Relaxed structures from a DFT study of Ge on As's site in Al4Sb3As (P-43m)

They can include metastable forms and reference structures, such as a clean host or a free molecule. Learned potentials proposed many of the starting structures, and made any amorphous part.

A periodic cell (Al24As5GeSb18, charge -1), relaxed in r2SCAN+rVV10:
48
Lattice="-6.0351 -6.0351 6.0351 -6.0351 6.0351 6.0351 -6.0351 0 -12.0703" pbc="T T T"
Al -7.477 1.446 -7.506
As -6.026 0.005 -6.056
Sb -9.046 3.01 -6.063
Sb -9.05 -3.005 -6.024
Al -10.646 -4.596 -4.612
Al -7.47 -1.437 -4.606
Al -4.589 1.448 -4.604
Al -10.623 1.463 -4.595
Al -13.486 4.605 -4.617
Sb -12.056 -3 -3.018
Sb -6.036 -3.01 -3.017
Sb -15.083 -0.021 -3.02
Sb -9.052 0 -3.027
Sb -3.017 0.02 -3.029
Sb -12.09 3.005 -3.012
Al -4.565 -1.45 -1.453
Al -7.478 1.452 -1.458
Al -10.619 4.582 -1.466
Al -10.633 -1.431 -1.44
Al -13.528 1.443 -1.439
Sb -9.05 -3.002 -0.002
As -12.079 0.004 0.015
As -6.024 0.006 -0.025
Sb -9.052 3.016 -0.004
Al -13.535 -1.452 1.445
Al -7.467 -1.429 1.431
Al -4.572 1.442 1.429
Al -10.626 1.452 1.449
Al -7.483 4.581 1.456
Sb -12.067 -3.011 3.01
Sb -6.047 -3 3.006
Sb -15.084 0.02 3.018
Sb -9.049 0.003 3.014
Sb -3.016 -0.02 3.007
Sb -6.013 3.004 2.999
Al -7.454 -4.597 4.601
Al -10.63 -1.435 4.596
Al -4.587 -1.442 4.586
Al -13.514 1.448 4.597
Al -7.477 1.463 4.585
Al -4.615 4.606 4.605
Ge -6.032 -6.027 6.029
Sb -9.052 -3.007 6.013
As -12.077 0.005 6.047
As -6.033 0.006 6.03
Sb -9.056 3.008 6.053
Al -7.478 -1.442 7.472
Al -10.623 1.444 7.496

A periodic cell (Al48As11GeSb36, charge -1), relaxed in r2SCAN+rVV10:
96
Lattice="6.0351 12.0703 6.0351 6.0351 6.0351 -12.0703 -6.0351 12.0703 -6.0351" pbc="T T T"
Al 1.447 16.657 -13.536
As 0.003 12.071 -12.07
Sb 3.017 15.09 -12.077
As -0.001 18.106 -12.079
Sb 3.017 21.127 -12.072
Al 4.585 10.607 -10.623
Al 1.45 13.52 -10.624
Al -1.448 16.659 -10.629
Al 4.588 16.653 -10.625
Al 1.446 19.552 -10.629
Al 4.589 22.696 -10.625
Sb 6.052 9.058 -9.051
Sb 3.018 12.067 -9.055
Sb -0.005 15.085 -9.056
Sb 6.039 15.088 -9.051
Sb 3.022 18.109 -9.055
Sb 6.038 21.126 -9.055
Sb 3.018 24.141 -9.051
Sb 6.016 27.154 -9.05
Al 4.585 7.485 -7.501
Al 1.441 10.623 -7.484
Al 7.472 10.629 -7.478
Al -1.467 13.52 -7.486
Al 4.585 13.517 -7.485
Al 1.449 16.654 -7.492
Al 7.501 16.655 -7.483
Al 4.594 19.554 -7.482
Al 1.449 22.695 -7.479
Al 7.482 22.699 -7.478
Al 4.593 25.587 -7.477
Sb 9.049 21.127 -6.055
As 0.001 6.036 -6.033
Sb 3.014 9.05 -6.04
As -0.008 12.071 -6.037
As 6.025 12.07 -6.026
Sb -3.016 15.093 -6.019
Sb 3.018 15.089 -6.034
Sb 9.048 15.081 -6.015
As 0.009 18.105 -6.046
As 6.044 18.103 -6.036
Sb 3.022 21.123 -6.035
Al 1.446 7.484 -4.585
Al -1.466 10.623 -4.589
Al 4.579 10.619 -4.586
Al -4.613 13.492 -4.613
Al 1.441 13.517 -4.589
Al 7.477 13.516 -4.587
Al -1.444 16.664 -4.598
Al 4.591 16.66 -4.587
Al 10.645 16.681 -4.61
Al 1.448 19.55 -4.593
Al 7.499 19.555 -4.587
Al 4.596 22.698 -4.59
Sb 3.017 6.032 -3.018
Sb -0.007 9.055 -3.019
Sb 6.037 9.054 -3.018
Sb -3.014 12.089 -3.014
Sb 3.015 12.073 -3.014
Sb -0.002 15.092 -3.018
Sb 6.036 15.089 -3.014
Sb -3.014 18.104 -3.014
Sb 3.02 18.107 -3.018
Sb 9.047 18.089 -3.014
Sb 0.02 21.116 -3.023
Sb 6.036 21.119 -3.022
Sb 3.022 24.123 -3.025
Al 1.448 4.572 -1.45
Al 4.586 7.482 -1.45
Al -1.45 19.569 -1.45
Al -1.449 7.476 -1.449
Al 1.445 10.618 -1.447
Al -1.446 13.513 -1.446
Al 4.588 13.519 -1.442
Al 1.447 16.661 -1.446
Al 7.481 16.663 -1.44
Al 4.594 19.552 -1.443
Al 1.426 22.716 -1.426
As 0 6.027 0
Sb 3.019 9.053 0.003
As 0 12.067 0
As 6.035 12.068 0.008
Sb 3.015 15.091 0.003
Sb 9.049 15.083 0
As 0 18.113 0
Sb 3.021 21.118 -0.02
Ge 0 24.136 -0.001
Al 1.448 7.476 1.448
Al 1.446 13.512 1.446
Al 4.593 16.663 1.447
Al 1.449 19.57 1.449
Al 4.588 10.619 1.465
Al 7.484 13.52 1.463
Sb 3.014 12.086 3.013
Sb 6.017 15.092 3.013
Sb 3.013 18.105 3.013
Al 4.612 13.493 4.612

A periodic cell (Al24As5GeSb18, charge -1), relaxed in HSE06:
48
Lattice="-6.0351 -6.0351 6.0351 -6.0351 6.0351 6.0351 -6.0351 0 -12.0703" pbc="T T T"
Al -7.481 1.448 -7.509
As -6.026 0.005 -6.056
Sb -9.046 3.01 -6.063
Sb -9.05 -3.005 -6.025
Al -10.642 -4.594 -4.608
Al -7.474 -1.44 -4.602
Al -10.62 1.466 -4.592
Al -4.585 1.45 -4.601
Al -13.489 4.602 -4.613
Sb -12.056 -3 -3.018
Sb -6.036 -3.01 -3.017
Sb -15.083 -0.021 -3.02
Sb -9.052 0.001 -3.027
Sb -3.017 0.021 -3.029
Sb -12.09 3.005 -3.012
Al -4.561 -1.453 -1.457
Al -7.482 1.454 -1.462
Al -10.615 4.579 -1.47
Al -10.629 -1.434 -1.444
Al -13.531 1.446 -1.442
Sb -9.05 -3.001 -0.003
As -12.079 0.004 0.015
As -6.024 0.006 -0.025
Sb -9.052 3.017 -0.004
Al -13.539 -1.455 1.449
Al -7.47 -1.432 1.435
Al -4.569 1.445 1.433
Al -10.622 1.454 1.453
Al -7.487 4.578 1.459
Sb -12.067 -3.011 3.01
Sb -6.047 -3 3.006
Sb -15.084 0.021 3.018
Sb -9.049 0.003 3.015
Sb -3.016 -0.02 3.007
Sb -6.013 3.005 3
Al -7.458 -4.595 4.597
Al -10.626 -1.438 4.593
Al -4.584 -1.445 4.582
Al -13.517 1.45 4.593
Al -7.481 1.465 4.582
Al -4.611 4.603 4.601
Ge -6.032 -6.027 6.029
Sb -9.052 -3.007 6.013
As -12.077 0.004 6.047
As -6.033 0.006 6.029
Sb -9.056 3.009 6.052
Al -7.481 -1.445 7.476
Al -10.62 1.447 7.5

A periodic cell (Al24As5GeSb18, net moment 1 μB), relaxed in HSE06:
48
Lattice="-6.0351 -6.0351 6.0351 -6.0351 6.0351 6.0351 -6.0351 0 -12.0703" pbc="T T T"
Al -7.477 1.444 -7.5
Sb -9.043 2.995 -6.053
Sb -9.043 -3.004 -6.037
As -6.017 0.004 -6.044
Al -10.644 -4.556 -4.618
Al -7.476 -1.43 -4.598
Al -10.621 1.458 -4.589
Al -4.579 1.455 -4.59
Sb -12.068 -3.005 -3.018
Sb -6.033 -3.013 -3.021
Sb -9.048 0.004 -3.019
Sb -3 0.007 -3.011
Sb -12.083 2.997 -3.01
Al -4.568 -1.452 -1.45
Al -13.535 1.443 -1.451
Al -7.473 1.452 -1.452
Al -10.623 4.583 -1.465
Al -16.659 -1.437 -1.443
Al -10.628 -1.428 -1.447
Sb -9.052 -3.007 -0.005
As -12.083 0.002 0.005
As -6.02 0.003 -0.016
Sb -9.052 3.013 -0.005
Al -13.533 -1.451 1.441
Al -7.472 -1.428 1.437
Al -4.566 1.444 1.44
Al -10.629 1.452 1.442
Al -7.478 4.584 1.455
Sb -12.07 -3.014 3.013
Sb -6.033 -3.002 3.005
Sb -15.101 0.007 3.001
Sb -9.053 0.005 3.008
Sb -3.015 -0.012 3.016
Sb -6.019 2.997 3.001
Al -7.454 -4.555 4.606
Al -10.626 -1.43 4.585
Al -4.582 -1.432 4.582
Al -13.522 1.455 4.582
Al -7.482 1.459 4.58
Sb -9.057 -3.005 6.025
As -12.083 0.003 6.034
As -6.033 0.003 6.029
Sb -9.058 2.997 6.044
Ge -6.035 6 6.029
Al -7.483 -1.43 7.477
Al -10.624 1.446 7.49
Al -7.476 4.595 7.471
Sb -9.052 -0.012 9.043

A periodic cell (Al24As5GeSb18, charge -1), relaxed in DD-RSH-CAM:
48
Lattice="-6.0351 -6.0351 6.0351 -6.0351 6.0351 6.0351 -6.0351 0 -12.0703" pbc="T T T"
Al -7.48 1.448 -7.508
As -6.026 0.005 -6.056
Sb -9.046 3.01 -6.063
Sb -9.05 -3.005 -6.025
Al -10.643 -4.595 -4.609
Al -7.473 -1.439 -4.603
Al -4.586 1.45 -4.602
Al -10.62 1.465 -4.593
Al -13.488 4.602 -4.614
Sb -12.056 -3 -3.018
Sb -6.036 -3.01 -3.017
Sb -15.083 -0.021 -3.02
Sb -9.052 0.001 -3.027
Sb -3.017 0.021 -3.029
Sb -12.09 3.005 -3.012
Al -4.562 -1.453 -1.456
Al -7.481 1.453 -1.461
Al -10.616 4.58 -1.469
Al -10.63 -1.434 -1.443
Al -13.531 1.445 -1.442
Sb -9.05 -3.001 -0.003
As -12.079 0.004 0.015
As -6.024 0.006 -0.025
Sb -9.052 3.016 -0.004
Al -13.538 -1.454 1.448
Al -7.47 -1.431 1.434
Al -4.569 1.444 1.432
Al -10.623 1.454 1.452
Al -7.486 4.579 1.459
Sb -12.067 -3.011 3.01
Sb -6.047 -3 3.006
Sb -15.084 0.021 3.018
Sb -9.049 0.003 3.015
Sb -3.016 -0.02 3.007
Sb -6.013 3.005 3
Al -7.457 -4.595 4.598
Al -10.627 -1.437 4.594
Al -4.584 -1.444 4.583
Al -13.516 1.449 4.594
Al -7.48 1.465 4.583
Al -4.612 4.603 4.602
Ge -6.032 -6.027 6.029
Sb -9.052 -3.007 6.013
As -12.077 0.004 6.047
As -6.033 0.006 6.029
Sb -9.056 3.009 6.052
Al -7.48 -1.445 7.475
Al -10.62 1.446 7.499

A periodic cell (Al24As5GeSb18, net moment 1 μB), relaxed in DD-RSH-CAM:
48
Lattice="-6.0351 -6.0351 6.0351 -6.0351 6.0351 6.0351 -6.0351 0 -12.0703" pbc="T T T"
Al -7.475 1.443 -7.501
Sb -9.042 2.993 -6.054
Sb -9.043 -3.004 -6.036
As -6.017 0.004 -6.045
Al -10.642 -4.557 -4.614
Al -7.474 -1.428 -4.599
Al -10.622 1.458 -4.59
Al -4.581 1.454 -4.592
Sb -12.067 -3.004 -3.017
Sb -6.033 -3.013 -3.021
Sb -9.048 0.004 -3.019
Sb -3.003 0.009 -3.014
Sb -12.084 2.995 -3.008
Al -4.567 -1.45 -1.451
Al -7.473 1.452 -1.452
Al -10.622 4.585 -1.465
Al -16.659 -1.439 -1.444
Al -10.629 -1.425 -1.445
Al -13.535 1.442 -1.448
Sb -9.052 -3.007 -0.005
As -12.083 0.002 0.007
As -6.02 0.003 -0.018
Sb -9.052 3.013 -0.005
Al -13.534 -1.449 1.441
Al -7.471 -1.426 1.435
Al -4.566 1.442 1.438
Al -10.63 1.451 1.442
Al -7.478 4.585 1.455
Sb -12.07 -3.014 3.012
Sb -6.034 -3.001 3.003
Sb -15.098 0.009 3.004
Sb -9.053 0.005 3.008
Sb -3.015 -0.013 3.016
Sb -6.018 2.995 2.999
Al -7.456 -4.556 4.603
Al -10.628 -1.428 4.586
Al -4.583 -1.431 4.583
Al -13.521 1.454 4.584
Al -7.481 1.459 4.581
Sb -9.058 -3.005 6.024
As -12.083 0.002 6.036
As -6.033 0.003 6.029
Sb -9.059 2.995 6.045
Ge -6.035 6.004 6.029
Al -7.482 -1.429 7.476
Al -10.626 1.444 7.49
Al -7.476 4.594 7.473
Sb -9.051 -0.013 9.043
